CdCoF$_{2}$Ge$_{8}$O$_{40}$Si$_{3}$Tb$_{11}$ (P-3m1, no. 164) | r2SCAN | crystal density 7.50 g/cc | decomposition energy ΔE$_{d}$ (compound minus competing phases) 92 meV per atom
beta-beryllium oxide | r2SCAN | crystal density 2.91 g/cc | decomposition energy ΔE$_{d}$ (compound minus competing phases) 15 meV per atom | atomization energy per atom 6.26 eV per atom [lab value: density = 2.69 g/cm³ (beta, tetragonal); BeO (P63mc): cohesive energy = 1175 kJ/mol (atomization energy of the solid, per formula unit)]
Au$_{4}$Cu$_{8}$SrZn (I4/mcm, no. 140) | r2SCAN | crystal density 11.03 g/cc | decomposition energy ΔE$_{d}$ (compound minus competing phases) 57 meV per atom | atomization energy per atom 3.61 eV per atom | electronic density of states at the Fermi level N(E$_{F}$) 0.26 per eV per atom
Ac2MgCd3Al4 (C222) | PBEsol | crystal density 6.48 g/cc | decomposition energy ΔE$_{d}$ (compound minus competing phases) -7 meV per atom | electronic density of states at the Fermi level N(E$_{F}$) 0.30 per eV per atom
FeNaO$_{4}$Pd (P2/m, no. 10) | r²SCAN+U | crystal density 4.80 g/cc | decomposition energy ΔE$_{d}$ (compound minus competing phases) 14 meV per atom
B$_{3}$NZr$_{3}$ (R-3m, no. 166) | r2SCAN | crystal density 6.43 g/cc | atomization energy per atom 7.00 eV per atom | electronic density of states at the Fermi level N(E$_{F}$) 0.282 per eV per atom
fergusonite lanthanum niobate | r2SCAN | crystal density 5.87 g/cc | decomposition energy ΔE$_{d}$ (compound minus competing phases) -83 meV per atom | atomization energy per atom 7.03 eV per atom [lab value: density = 5.906 g/cm³ (monoclinic, powder, X-ray density, XRD unit cell)]
zinc diselenite (C2/c, no. 15) | r²SCAN+D4 | crystal density 4.79 g/cc | decomposition energy ΔE$_{d}$ (compound minus competing phases) 7 meV per atom
V3Co2PN (P3m1) | r2SCAN | crystal density 6.42 g/cc | decomposition energy ΔE$_{d}$ (compound minus competing phases) 388 meV per atom | atomization energy per atom 4.96 eV per atom | electronic density of states at the Fermi level N(E$_{F}$) 0.81 per eV per atom
Nb5Sn2Te2 (C2/m) | r²SCAN+rVV10 | crystal density 8.32 g/cc | decomposition energy ΔE$_{d}$ (compound minus competing phases) 64 meV per atom | atomization energy per atom 5.34 eV per atom | electronic density of states at the Fermi level N(E$_{F}$) 0.47 per eV per atom
ordered Ge$_{0.5}$Si$_{0.5}$As (Cm, no. 8) | r2SCAN | crystal density 4.23 g/cc | decomposition energy ΔE$_{d}$ (compound minus competing phases) 1 meV per atom | atomization energy per atom 3.65 eV per atom
ordered Hg$_{0.5}$Cd$_{0.5}$AsP (C222$_{1}$, no. 20) | r²SCAN+rVV10 | crystal density 6.25 g/cc | decomposition energy ΔE$_{d}$ (compound minus competing phases) 40 meV per atom | atomization energy per atom 2.60 eV per atom